HSE06 run on KBiO2 (C2/c) finished: enthalpy of formation = -1.32 eV per atom
r²SCAN run on MnIrO4 (Cmmm) finished: enthalpy of formation = -1.44 eV per atom